ωB97M-V without VV10//ωB97X-D3(BJ) run on gaseous IrCp(CO)(SMe2), name: carbonyl(cyclopentadienyl)(dimethyl sulfide)iridium finished: dipole moment = 2.85 D
r2SCAN run on InGaZnO4 (amorphous, low density, 5.24 g/cm³), Zn atom (bonded to 4 O at 1.89 to 2.18 Å), defect-free, quenched sample 3 (remark: such values missed their lab check; a learned potential made the glass) finished: quadrupole coupling C_Q of ⁶⁷Zn = 28.4 MHz, field-gradient asymmetry η = 0.72
B3LYP-D4/C-PCM run on Si-Si bond cleavage in Si(OH)3-SiH3 (a cluster model of silicon) by H3PO4 in aqueous solution, 3 further explicit waters, etchant at 1 mol/L, associative path (remark: this method missed its lab check) finished: Gibbs energy rise at 25 °C (between the two points that set ωB97M-V's barrier) = 103.4 kJ/mol
r²SCAN-D4/SMD//B3LYP-D4 with no outer waters run on the aqueous equilibrium [Ni(H2O)6]²⁺ + Br⁻ ⇌ [NiBr(H2O)5]⁺ + H2O (remark: the same calculation in ωB97M-V/SMD missed its lab check; the method's mean absolute error on like measurements is 8.8 log units) finished: log10 of the binding constant at 25 °C = 7.3
harmonic transition-state theory on RPBE//rev-vdW-DF2 run on surface decomposition of CHNH2* to CNH2* + H* on the Si termination of tetragonal-phase WSi2(112) finished: log10 of the backward rate constant in s⁻¹ (300 °C, per site at unit coverages) = 3.4
LAK on r²SCAN geometries run on GaAs (F-43m) with Ge replacing 1.56% of the Ga atoms (3.4×10²⁰ cm⁻³), periodic array of neutral dopants, at the undoped r2SCAN lattice, no spin-orbit coupling (remark: the same calculation in HSE06 missed its lab check; the sampled k-points may miss some valleys) finished: optical effective mass of the electrons = 0.192 m_e, unscreened plasma energy = 1.57 eV
LAK on r²SCAN geometries run on amorphous 1:4:1 indium-gallium-zinc oxide, Ga atom (bonded to 4 O at 1.82 to 1.94 Å), defect-free, quenched sample 2 (remark: such values missed their lab check; a learned potential made the glass) finished: quadrupole coupling C_Q of ⁷¹Ga = 24.1 MHz
HSE06 run on beta-Si3N4 (space group P63/m), Bi on Si's site, in its lowest form at each charge (remark: not checked against measurements) finished: relaxation volume (charge -2, Fermi level at the valence band top) = 11.6 Å³, relaxation volume (charge -2, Fermi level at the conduction band bottom) = 7.2 Å³
ωB97M-V/SMD//B3LYP-D4 run on SiF3–CH3 + F⁻(aq) (Si–C cleavage, low-k OSG cluster model), 4 further explicit waters, etchant at 1 mol/L, associative path (remark: this method missed its lab check) finished: gas-phase electronic part of the Gibbs energy barrier at 25 °C = 167.9 kJ/mol, continuum solvation part of the Gibbs energy barrier at 25 °C = -41.0 kJ/mol, zero-point part of the Gibbs energy barrier at 25 °C = -11.0 kJ/mol, thermal enthalpy part of the Gibbs energy barrier at 25 °C = -3.4 kJ/mol, entropic (-TΔS) part of the Gibbs energy barrier at 25 °C = 9.1 kJ/mol
RPBE//rev-vdW-DF2 run on reaction Ni(CH3N(CH3)CH2CHN(CH3)CH3)* → Ni* + CH3N(CH3)CH2CHN(CH3)CH3* on Ni-terminated δ-Ni2Si(100) (axes b < a < c) (remark: this method puts whole depositions too far uphill) finished: reaction energy (each species adsorbed separately) = 0.08 eV
r2SCAN run on monoclinic (P21/c) Hf0.5Zr0.5O2 with N on 1.56% of the anion sites and F on 1.56% of the anion sites, stress-free, one quasi-random Hf16Zr16O62NF cell (remark: not checked against measurements) finished: shortest edge of the pseudocubic cell = 5.143 Å, middle edge of the pseudocubic cell = 5.201 Å, longest edge of the pseudocubic cell = 5.319 Å
PBEsol on HSE06 geometries run on wurtzite gallium nitride (space group P63mc), (F_i–F_i) defect complex, charge -1, spin 1/2, about Cs symmetry, nucleus: Ga with 4 N at 1.92 to 1.95 Å, 4.02 Å from the atom with the most spin, mean of 2 alike (remark: the isotropic part lacks core polarization) finished: isotropic ⁶⁹Ga hyperfine coupling a = -2.63 MHz, axial ⁶⁹Ga hyperfine coupling b (A∥ = a + 2b) = 1.39 MHz